Task: estimate the r2SCAN result for interstitial F near the a-Al2O3/a-InGaZnO4 interface (0.2 Å into the amorphous Al2O3 from interface 1, bonded to 2 Al at charge +1, bonded to 3 Al at charge -1, Fermi level at the VBM of amorphous InGaZnO4, against F2 molecules) (remark: one site in one model; not checked against measurements).
Answer: formation energy (q = -1) -1.26 eV

Task: estimate the rev-vdW-DF2 result for adsorbed CC(O)CCHO on Ir(100) (remark: this method missed its lab check).
Answer: formation energy taking CH4(g), H2O(g) and H2(g) as reference states 4.92 eV

Q: What does RPBE//rev-vdW-DF2 give for the Ni(CH2CHCH2)(CH2CHCH) adsorbate on a Ni/Si-terminated NiSi(010) slab (bulk axes b < a < c) (remark: the same calculation in rev-vdW-DF2 missed its lab check)?
A: The ΔEf (vs. Ni(s), CH4(g), H2(g)) is 6.37 eV.

Q: What does r2SCAN+rVV10//rev-vdW-DF2 give for PtI adsorbed on Pt(111) (remark: the same calculation in rev-vdW-DF2 missed its lab check)?
A: The ΔEf (vs. Pt(s), HI(g), H2(g)) is -1.03 eV.

Q: What does HSE06 give for substitutional indium (In_Hf) near the interface in an amorphous HfO2-on-InGa3Zn2O8 stack, both layers amorphous (2.2 Å into the amorphous HfO2 from interface 2, at a site bonded to 6 O, Fermi level at the VBM of amorphous InGa3Zn2O8, against tetragonal In and hcp Hf) (remark: one site in one model; a hybrid's energy for a metal is a doubtful reference; not checked against measurements)?
A: The formation energy (q = +1) is 6.36 eV, the formation energy (q = 0) is 7.74 eV and the formation energy (q = -1) is 8.68 eV.

Task: estimate the HISS result for a near-interfacial O vacancy in the Al2O3/In0.5Ga0.5As(001) heterostructure (As-terminated substrate) (3.6 Å into the amorphous Al2O3 from interface 2, the lower As-terminated (001) face of In0.5Ga0.5As against Al2O3, at a site bonded to 3 Al, Fermi level at the VBM of In0.5Ga0.5As, against O2 molecules) (remark: one site in one model; includes a wider rearrangement of the stack; a lower structure may be missing; not checked against measurements).
Answer: formation energy (q = +2) 4.63 eV

Task: estimate the DD-PBE0 result for interstitial O in amorphous InGaZnO4 (at a site where it rests at charge 0 as a peroxide ion, with O bonded to Ga at 1.88 Å, Zn at 2.07 Å, and O bonded to Zn at 2.00 Å, Zn at 2.22 Å, Fermi level at the conduction band minimum, against ½O2) (remark: a learned potential made the glass; not checked against measurements, and a related check on crystals missed; one site in one model; includes a lasting rearrangement of the glass).
Answer: defect formation energy, q = -2 -1.97 eV

Task: estimate the HISS result for substitutional silicon (Si_Hf) near the interface in an amorphous HfO2-on-InGaZn4O7 stack, both layers amorphous (2.5 Å into the amorphous HfO2 from interface 1, at a site bonded to 7 O, Fermi level at the VBM of amorphous InGaZn4O7, against Si and hcp Hf) (remark: one site in one model; includes a wider rearrangement of the stack; not converged with the cell's size; a hybrid's energy for a metal is a doubtful reference; not checked against measurements).
Answer: formation energy (q = +2) -1.43 eV, formation energy (q = +1) 0.96 eV and formation energy (q = 0) 2.81 eV

Task: estimate the HSE06 result for a missing C atom near the Al2O3/4H-SiC(0001) interface (5.9 Å into the 4H-SiC from interface 2, the C face, (000-1), of 4H-SiC against Al2O3, at a site bonded to 4 Si, Fermi level at the VBM of 4H-SiC, against graphite) (remark: one site in one model; not checked against measurements).
Answer: formation energy (q = +2) 1.58 eV, formation energy (q = +1) 3.16 eV, formation energy (q = 0) 4.83 eV, formation energy (q = -1) 7.68 eV and formation energy (q = -2) 10.46 eV

Q: What does r2SCAN+rVV10//rev-vdW-DF2 give for OH on the (211) surface of rhodium precovered with 2.8 CH2CHCH2 species per nm² (1.07 nm² cell) (remark: the same calculation in rev-vdW-DF2 missed its lab check on clean surfaces; the slab's lower magnetic state isn't used)?
A: The ΔE_form (ref. H2O(g) and H2(g)) is -0.37 eV and the adsorption energy relative to that on the clean surface (positive = destabilized) is 0.33 eV.

Q: What does rev-vdW-DF2 give for CH3NH adsorbed on Al/Cu-terminated θ-CuAl2(101) (remark: this method missed its lab check)?
A: The formation energy taking CH4(g), NH3(g) and H2(g) as reference states is -0.05 eV.

Q: What does rev-vdW-DF2 give for Me-amd adsorbed on Ru(10-15) precovered with 17.7 Si per nm² (1.35 nm² cell, Me-amd: N,N'-dimethylacetamidinate) (remark: this method missed its lab check on clean surfaces; the surface itself rearranges; the layer rearranges into a lower form than its reference; the layer is metastable)?
A: The formation energy taking CH4(g), NH3(g) and H2(g) as reference states is 2.18 eV and the adsorption energy relative to that on the clean surface (positive = destabilized) is 0.26 eV.

Q: What does RPBE//rev-vdW-DF2 give for cyclo[CCHCHCHCH] adsorbed on Si-terminated NiSi2(111) precovered with 5.2 CH3 per nm² (1.15 nm² cell) (remark: the same calculation in rev-vdW-DF2 missed its lab check on clean surfaces)?
A: The ΔE_form (ref. CH4(g) and H2(g)) is 7.83 eV and the adsorption energy relative to that on the clean surface (positive = destabilized) is 0.85 eV.

Task: estimate the DD-PBE0 result for F on O's site in amorphous In-Ga-Zn oxide (In:Ga:Zn = 1:1:4) (at an O site originally bonded to Ga at 1.82 Å, Zn at 1.90 Å, Zn at 1.94 Å, Fermi level at the conduction band minimum, against ½F2 and ½O2) (remark: a learned potential made the glass; not checked against measurements; one site in one model).
Answer: defect formation energy, q = +1 -0.20 eV

Task: estimate the HSE06 result for (O2)_i in a-GaZnO (Ga:Zn = 2:1) (at a site beside a void where it rests at charge 0 as a triplet O2 molecule, with O bonded to no metal, and O bonded to no metal, Fermi level at the conduction band minimum, against O2 gas) (remark: a learned potential made the glass; not checked against measurements, and a related check on crystals missed; without dispersion; one site in one model).
Answer: defect formation energy, q = 0 0.46 eV, defect formation energy, q = -1 0.06 eV and defect formation energy, q = -2 -0.85 eV

Q: What does optB88-vdW//rev-vdW-DF2 give for SiH3 adsorbed on Ni-terminated δ-Ni2Si(100) (axes b < a < c) precovered with 13.4 Si per nm² (1.05 nm² cell) (remark: the same calculation in rev-vdW-DF2 missed its lab check on clean surfaces; the surface itself rearranges)?
A: The ΔE_form (ref. SiH4(g) and H2(g)) is -0.87 eV and the adsorption energy relative to that on the clean surface (positive = destabilized) is 0.77 eV.

Q: What does RPBE//rev-vdW-DF2 give for SiH3SiH2 on the CH3-modified TaSi2(10-12) slab (silicon termination, initial CH3 surface density 7.9 per nm²) (1.53 nm² cell) (remark: the same calculation in rev-vdW-DF2 missed its lab check on clean surfaces; the surface itself rearranges; the layer rearranges into a higher form than its reference, and a lower one may exist; an adsorbed state may be short-lived; the layer has a lower arrangement that the search missed)?
A: The ΔE_form (ref. SiH4(g) and H2(g)) is 0.68 eV.

Task: estimate the HSE06 result for a near-interfacial O vacancy in the am-Al2O3/ZnO(11-20) heterostructure (3.5 Å into the amorphous Al2O3 from interface 2, at a site bonded to 3 Al, Fermi level at the VBM of ZnO, against O2 molecules) (remark: one site in one model; not checked against measurements).
Answer: formation energy (q = 0) 6.42 eV

Q: What does HSE06 give for interstitial Zn near the a-Al2O3/a-InGaZn4O7 interface (6.9 Å into the amorphous InGaZn4O7 from interface 2, bonded to 4 O at charge +2, Fermi level at the VBM of amorphous InGaZn4O7, against hcp Zn) (remark: one site in one model; includes a wider rearrangement of the stack; the defect moves or rebonds away from this site; not converged with the cell's size; a hybrid's energy for a metal is a doubtful reference; not checked against measurements)?
A: The formation energy (q = +2) is -5.59 eV.

Q: What does rev-vdW-DF2 give for atomic H on CH2CHCH2-precovered (3.3 nm⁻²) Al/Co-terminated CoAl(110) (0.91 nm² cell) (remark: this method missed its lab check on clean surfaces)?
A: The formation energy w.r.t. H2 gas is -0.82 eV and the adsorption energy relative to that on the clean surface (positive = destabilized) is -0.08 eV.

Task: estimate the rev-vdW-DF2 result for Si-terminated HfSi(210) (lattice constants b < c < a) with adsorbed SiFI2 (remark: this method missed its lab check).
Answer: E_f (vs. HF(g), SiH4(g), HI(g), H2(g)) -4.90 eV

Task: estimate the HISS result for interstitial Si near the interface of Si4O5N2 on Si(001) (1.2 Å into the Si from interface 1, bonded to 1 N + 1 O + 1 Si at charge +2, bonded to 1 N + 3 Si at charge 0, Fermi level at the VBM of Si, against Si) (remark: one site in one model; not checked against measurements).
Answer: formation energy (q = +2) 2.22 eV, formation energy (q = +1) 2.95 eV and formation energy (q = 0) 3.44 eV

Task: estimate the HISS result for interstitial H near the a-ZrO2/a-Al2O3 interface (1.4 Å into the amorphous Al2O3 from interface 2, bonded to 1 O at charge +1, bonded to 1 Zr at charge -1, Fermi level at the VBM of amorphous ZrO2, against H2 molecules) (remark: one site in one model; includes a wider rearrangement of the stack; its depth differs with its charge; not checked against measurements).
Answer: formation energy (q = +1) -4.17 eV

Task: estimate the HISS result for an O vacancy near the interface of amorphous Al2O3 on monolayer MoS2 (6.3 Å into the amorphous Al2O3 from interface 2, at a site bonded to 3 Al, Fermi level at the VBM of monolayer MoS2, against O2 molecules) (remark: one site in one model; includes a wider rearrangement of the stack; not converged with the cell's size; a lower structure may be missing; not checked against measurements).
Answer: formation energy (q = +2) -1.52 eV